Simulation summary

- Au2 Si2 Y1 (I4/mmm, #139), orientation-averaged, single crystal, diffuse surface scattering (p = 0): PBEsol + a Boltzmann size-effect model (remark: not checked against measurements; its bulk resistivity comes from a calculation that missed its lab check) resistivity of a 5 nm wide square wire at 295 K 49.2 μΩ-cm, resistivity of a 10 nm wide square wire at 295 K 32.7 μΩ-cm, resistivity of a 20 nm wide square wire at 295 K 24.4 μΩ-cm, resistivity of a 50 nm wide square wire at 295 K 19.5 μΩ-cm
- 4H-carborundum (P6₃mc, #186), vanadium atom occupying a silicon lattice site, k configuration on the Si sublattice, M(q = +1) = 0 μ_B, M(q = 0) = 1 μ_B: HISS (remark: such values missed their lab check) emission bandwidth at 0 K for electron capture by a center of charge +1 0.45 eV, PL band width W(0 K) for hole capture by the 0 state 0.43 eV
- AlN(0001), with NH2 on three in four of the top Al atoms and NH3 on the rest, after replacing 1.0 NH2 per nm² by Cl, 1.00 nm² cell: r2SCAN+rVV10 (remark: the polar slab has an unscreened field) valence-band maximum (VBM) of the upper half-slab on the absolute vacuum scale -5.47 eV, local LUMO energy in the slab's upper half (vacuum level as zero) -1.11 eV
- baddeleyite-type hafnium dioxide, ruthenium atom occupying a hafnium lattice site (Ru_Hf), ground-state configuration in each charge state: HSE06 (remark: the supercell may bias an open shell's anisotropy; not checked against measurements) algebraically smallest eigenvalue of Pij, the elastic dipole tensor, in the 0 charge state (positive if the crystal expands) -10.6 eV, intermediate principal elastic dipole component, charge 0 (sign convention: positive = expansive) -2.7 eV, highest principal component of the elastic dipole tensor, P_max (charge state 0, positive for expansion of the host) 1.0 eV
- reaction of adsorbed RuH with adsorbed H to give adsorbed Ru and adsorbed H₂ on the (0001) surface of ruthenium: harmonic transition-state theory on optB88-vdW//rev-vdW-DF2 (remark: the same calculation in rev-vdW-DF2 missed its lab check on barriers) 200 °C forward rate constant per site at unit coverages, log10(k/s⁻¹) 8.0, 300 °C forward rate constant per site at unit coverages, log10(k/s⁻¹) 9.1, 400 °C forward rate constant per site at unit coverages, log10(k/s⁻¹) 9.9, log10 of the site-normalized backward rate constant in s⁻¹ at unit coverages, 300 °C 12.5
- quartz (silicon dioxide) (P3₂21, #154), sodium–carbon defect pair (Naᵢ–C_Si), charge +1, C1 symmetry, local vibrational mode: the highest of 5, in a phonon gap: PBEsol at r2SCAN's lattice (remark: its lab check passed, but had no case like this) harmonic frequency 1004 1/cm
- reaction CHNH* → CNH* + H* on Si-terminated ZrSi2(021) (axes c < a < b): rev-vdW-DF2 (remark: this method missed its lab check) energy barrier for the surface reaction from the adsorbed initial state 0.96 eV
- amorphous multicomponent oxide with In, Ga and Zn cations in a mole ratio of 4:2:3, In atom (bonded to 6 O at 2.04 to 2.30 Å), pristine, quenched model 6: r2SCAN (remark: such values missed their lab check, which had only other elements; a learned potential made the glass; the sign means little, as η is near 1) ¹¹⁵In quadrupolar coupling constant C_Q 238 MHz, asymmetry parameter of the nuclear quadrupole interaction 0.90
- perovskite SrTiO3 with 1 Bi for Sr and 1 Li for Sr in 8 formula units, lowest arrangement found, stress-free, space group P4mm, pseudocubic axes a ≤ b ≤ c: PBEsol on r2SCAN+rVV10 geometries (remark: this method missed its lab check) optical dielectric constant ε_opt (E ∥ a) 6.07, ε∞ along b 6.07, ε^∞_cc 5.54
- M-phase (P21/c) ZrO₂ (001) film with 7 layers of metal ions and vacuum on both sides, no adsorbates: r2SCAN+rVV10 (remark: not checked against measurements) mean cation Bader charge QB in cation layer 1 from the surface, averaged over the upper and lower faces 2.60 e, mean cation Bader charge QB in cation layer 2 from the surface, averaged over the upper and lower faces 2.67 e, mean cation Bader charge QB in cation layer 3 from the surface, averaged over the upper and lower faces 2.67 e, mean cation Bader charge QB in cation layer 4 from the surface, averaged over the upper and lower faces 2.67 e
- RhCl(CO) adsorbed on Rh(111) precovered with 3.0 Cl per nm², 1.01 nm² cell: RPBE//rev-vdW-DF2 (remark: the same calculation in rev-vdW-DF2 missed its lab check on clean surfaces) reaction energy of formation from solid rhodium and the gases CH₄, H₂O, HCl and H₂ 1.27 eV, change in adsorption energy relative to the clean surface (positive = weaker binding) 0.15 eV
- gas-phase ion-pair formation e⁻ + SiMe3(tBu) → SiMe3⁻ + tBu⁺ + e⁻: ωB97M-V//ωB97X-D3(BJ) (remark: not checked against measurements) 0 K thermochemical threshold energy 9.29 eV
- gas-phase reaction Sc(nacnac)3 → Sc(nacnac)2 + nacnac, nacnac: N,N'-dimethyl-2,4-pentanediiminato: a collision-limit estimate on r2SCAN-D4//PBE0-D3(BJ) (remark: not checked against measurements; the functionals disagree widely) log10 of the upper-bound first-order rate constant (s⁻¹) in the high-pressure limit at 200 °C -18.1, log10 of the upper-bound first-order rate constant (s⁻¹) in the high-pressure limit at 300 °C -11.1, log10 of the upper-bound first-order rate constant (s⁻¹) in the high-pressure limit at 400 °C -6.2
- AlB2-type scandium diboride, geometry optimized at the r²SCAN level: PBEsol ballistic conductance per unit area across the (0001) plane 0.689 ×10¹⁵ S/m², ballistic conductance per unit area across the (101̄0) plane 0.785 ×10¹⁵ S/m², ballistic conductance per unit area across the (112̄0) plane 0.781 ×10¹⁵ S/m², ballistic conductance per unit area across the (101̄1) plane 0.767 ×10¹⁵ S/m²
- gas-phase dissociative electron attachment e⁻ + Mg(vinyl)2 → Mg(vinyl) + C2H3⁻: PBE0-D3(BJ)//ωB97X-D3(BJ) (remark: not checked against measurements) 0 K thermochemical threshold energy 2.36 eV
- In-Zn-O in the amorphous phase (In:Zn at. ratio 1:3), O atom (bonded to 1 In and 3 Zn; 3.66 Å from the defect) at an O vacancy holding one H (charge +1; as H on metal; the missing O was bonded to 1 In and 3 Zn; nearest metals Zn at 2.0 Å, Zn at 2.0 Å, In at 2.4 Å, Zn at 2.4 Å and Zn at 3.2 Å): r2SCAN (remark: such values missed their lab check; a learned potential made the glass; the sign means little, as η is near 1) nuclear quadrupole coupling constant C_Q of ¹⁷O -1.40 MHz, asymmetry parameter of the nuclear quadrupole interaction 0.90
- α-aluminium oxide (R3̄c, #167), vacancy–carbon defect pair (V_Al–C_Al), charge state -3, C3 symmetry: PBEsol at r2SCAN's lattice interatomic distance d_C–O from the defect C, averaged over 3 adjacent O atoms 1.385 Å
- CH3C(C)O adsorbed on Mo(321): rev-vdW-DF2 (remark: this method missed its lab check) formation energy relative to CH₄(g), H₂O(g) and H₂(g) 1.07 eV
- interstitial H atom in the vicinity of the a-HfO₂/a-InGaZn₄O₇ interface, depth of 4.7 Å in amorphous HfO₂ from interface 1, 1 O neighbor(s) in charge state +1, 3 Hf neighbor(s) in charge state -1, EF = E_VBM of a-InGaZn₄O₇, referenced to molecular H₂: HSE06 (remark: one site in one model; not checked against measurements) formation energy, charge state +1 -3.89 eV, formation energy, charge state 0 2.83 eV, formation energy, charge state -1 4.08 eV
- Ir adatom on Co(101̄0): transition-state theory on r2SCAN+rVV10 with RPBE's prefactor (remark: this method missed its lab check on barriers; the saddle is unconfirmed; only a scale, as the barrier is under 3 kT) jump rate per path along the easiest diffusion direction at 400 °C 1.8e+11 s⁻¹
- *SiI₂CH₃ → *CH₃ + *SiI₂ on the Si-terminated (111) facet of C54-TiSi₂: optB88-vdW//rev-vdW-DF2 (remark: the same calculation in rev-vdW-DF2 missed its lab check) energy barrier for the surface reaction from the adsorbed initial state 1.01 eV
- body-centered cubic tantalum metal, vacancy–gold defect pair (V_Ta–Au_Ta), most stable configuration on the diffusion path: r2SCAN (remark: the same calculation in PBEsol missed its lab check) lowest eigenvalue of the elastic dipole tensor (positive for lattice expansion) -12.8 eV, second-largest principal component of the elastic dipole tensor (positive if the defect expands the lattice) -12.8 eV, P1 (elastic dipole principal values ordered P1 ≥ P2 ≥ P3, positive for dilatation of the crystal) -11.8 eV
- Si-N bond breaking by HF₂⁻ (aqueous, SiO_xN_y cluster model Si(OSiH₃)₂(NH₂)-NHSiH₃), 1 M etchant, 3 more waters treated explicitly, associative channel: PBE0-D3(BJ)/SMD//B3LYP-D4 (remark: this method missed its lab check) relative Gibbs energy of intermediate 3 (adduct, 25 °C, separated reactants = 0) 11.5 kJ/mol, G(TS4) − G(separated reactants) for H transfer at 25 °C 23.2 kJ/mol, free energy of the adduct INT4 relative to the isolated reactants at 25 °C 27.1 kJ/mol, Gibbs free energy of the fifth transition state (Si–N bond cleavage) relative to the separated reactants at 25 °C 31.8 kJ/mol, G_rel of the product complex (25 °C, reference: infinitely separated reactants) -33.4 kJ/mol
- the gas-phase dissociation GeH3(CF3) → GeH3 + CF3: CCSD(T)//ωB97X-D3(BJ) (remark: not checked against measurements) bond dissociation energy at 0 K 3.30 eV